* V3Pd2 (space group I4/mmm), neutral vanadium vacancy (8-fold site), 25-atom supercell, V-rich conditions: SevenNet-0 (machine-learned potential) formation energy E_f 2.3 eV
* Zr3AlCN (space group P-3m1), Ta atom occupying a Zr lattice site (next to 3 C), sublattice concentration 1/18: optB88-vdW average DOS within approximately ±0.4 eV of the Fermi level 0.389 states/eV per atom
* Pt2CuAl2 (space group P4/mbm), neutral Cu vacancy, 30-atom simulation cell: vdW-DF-cx average DOS within approximately ±0.4 eV of the Fermi level 0.249 states/eV per atom
* Ni5Zn2As (space group I4/mmm): hybrid DFT (HSE06) (remark: doubtful: it includes the strain energy of another functional's geometry) formation enthalpy -0.2 eV per atom
* TaNi2Te3, sheet: DFT-PBEsol E_vac − E_F 4.5 eV
* W4Mo3 (space group C2/m), neutral W vacancy (site 1 of 2), 28-atom simulation cell: hybrid DFT (HSE06) average DOS within approximately ±0.4 eV of the Fermi level 0.430 states/eV per atom
* YFe2O4 (space group P2/m), Ga atom occupying a Fe lattice site, sublattice concentration 1/8: BEEF-vdW (remark: doubtful: the moment doesn't fit the electron count, so bands are partly filled on this k-mesh) net μ_spin per cell 4.545 Bohr magnetons, highest spin magnetic moment among all atomic sites 3.657 Bohr magnetons
* SnSi2Ge3 (space group P21), Al substituting for Sn, 1 in 4: MS-PBEl (remark: doubtful: it includes the strain energy of another functional's geometry) energy of substitution 0.1 eV
* Pt6CuAgZn (space group Fmm2): AM05 (remark: doubtful: it includes the strain energy of another functional's geometry) formation enthalpy -0.1 eV per atom
* CoTeI, ultrathin sheet: HISS calculated max. energy gap near E_F 1.832 eV, calculated energy separation between the highest filled and lowest empty states 1.832 eV
* Au3Al3Se5S (space group Cm): MACE-MPA-0 (machine-learned potential) formation enthalpy -0.6 eV per atom
* HfTi2Te6 (space group P-31m), sheet, 1 layer: PBEsol+DMFT calculated band-gap energy 0.0 eV
* ScZr2Bi (space group Cmcm): DFT-PBEsol θ_D from the mean sound velocity 241.3 K
* ThPt2(100) surface (space group I4/mmm), 6.2 Å thick layer: DFT-PBEsol E_vac − E_F 4.0 eV
* ScZr12Zn3 (space group P4/mmm), Hf atom occupying a Zr lattice site (site 3 of 5), sublattice concentration 1/24: MACE-MPA-0 (machine-learned potential) energy of substitution 0.1 eV
* NaLiPo (space group P4/nmm): r2SCAN+SOC calculated max. energy gap near E_F 1.160 eV, calculated energy separation between the highest filled and lowest empty states 1.160 eV
* HfTaW2Si2 (space group Fmm2), Ti atom occupying a W lattice site, 25% Ti-doped: HSE12 average DOS within approximately ±0.4 eV of the Fermi level 0.403 states/eV per atom
* MgLa2O4 (space group Cmce): hybrid DFT (HSE06) lattice parameter a 5.503 angstrom, unit cell dimension b 12.41 angstrom, c-axis lattice parameter 5.612 angstrom, density 6.345 g/cm³, average nearest-neighbor distance 2.150 angstrom, minimum interatomic distance 1.974 angstrom
* NaMn3O6(100) surface (space group C2/m), 9.4 Å thick layer: SCAN+rVV10 highest spin magnetic moment among all atomic sites 3.604 Bohr magnetons
* Ta2TiMo5 (space group Fmmm): DFT (r2SCAN) density 11.45 g/cm³, average nearest-neighbor distance 2.744 angstrom, average bond length from Ti to its 8 closest atoms 2.741 angstrom
* NbSi3C4 (space group Pm), neutral interstitial F atom, 32-atom cell, μ_i = μ_i(pure element): DFT-PBEsol formation energy E_f -0.6 eV
* YCu3P2 (space group C2/m): PET-OMat-S (machine-learned potential) lowest Γ-point phonon frequency excluding acoustic modes (imaginary reported as negative) 72.32 cm^-1
* Pb2CN2Cl2 (space group C2/m): DFT-PBEsol mean atomic volume 21 Å^3/atom
* PdAl2 (space group Pnma), Ge atom occupying an Al lattice site (10-fold site), sublattice concentration 1/16: DFT (r2SCAN) lattice parameter a 5.576 angstrom, unit cell dimension b 4.055 angstrom, c-axis lattice parameter 8.094 angstrom, doped-site bond distance d_avg, averaged over the 10 nearest neighbours 2.746 angstrom, volume change per atom 2.212 %
* In3Al6BC2 (space group C2/m): DFT (LDA) (remark: doubtful: it includes the strain energy of another functional's geometry) formation enthalpy 0.1 eV per atom
* Ti8Ir2Ga(110) surface (space group C2/m), 8.2 Å thick layer: r2SCAN+D3(BJ)+SOC calculated band-gap energy 0.0 eV
* MnRuBi4 (space group P2/m): DFT-PBEsol calculated band-gap energy 0.0 eV
* RhPt2Zn4 (space group I4/mmm): DFT (r2SCAN) average DOS within approximately ±0.4 eV of the Fermi level 0.276 states/eV per atom
* Mn2Ga5 (space group P4/mbm), (100) surface, 13.0 Å film: hybrid DFT (HSE06) calculated band-gap energy 0.0 eV
* V4SiSb2(101) surface (space group I4/mcm), 8.4 Å thick layer: DFT (r2SCAN) E_surf 1.6 J/m^2
* Sr2Bi2O2S3(010) surface (space group C2/m), 7.9 Å thick layer: SCAN+rVV10 ionization energy 4.8 eV
* CaSi3 (space group I4/mmm), Mg atom occupying a Ca lattice site (17-fold site), sublattice concentration 1/16: PET-OMAD-S (machine-learned potential) energy of substitution 1.7 eV